crystal	symmetry	functional	result
Al2CuNi2	P3m1	EAM (force field)	shear modulus (Hill average) 16.96 GPa; Young's modulus (Hill average) 48.16 GPa; elastic constant C11 123.7 GPa; elastic constant C12 104.8 GPa; elastic constant C13 69.87 GPa; elastic constant C33 166.1 GPa
AlZr2Hf	P4/mmm	SevenNet-l3i5 (machine-learned potential)	shear modulus (Hill average) 29.40 GPa; Young's modulus (Hill average) 80.58 GPa; elastic constant C11 132.4 GPa; elastic constant C12 84.32 GPa; elastic constant C13 90.28 GPa; elastic constant C33 141.3 GPa
InCr2B2	Cmmm	PET-OMat-S (machine-learned potential)	shear modulus (Hill average) 83.76 GPa; Young's modulus (Hill average) 214.4 GPa; highest zone-centre vibration of the computed cell 884.2 cm⁻¹; Poisson's ratio (Hill average) 0.280; longitudinal speed of sound in a polycrystal 6.123 km/s; transverse speed of sound in a polycrystal 3.384 km/s
AlCa2GeP	P2_1/m	GGA-PBEsol	shear modulus (Hill average) 26.59 GPa; Young's modulus (Hill average) 68.29 GPa; Poisson's ratio (Hill average) 0.284; longitudinal speed of sound in a polycrystal 5.408 km/s; transverse speed of sound in a polycrystal 2.970 km/s; elastic Debye temperature 345.5 K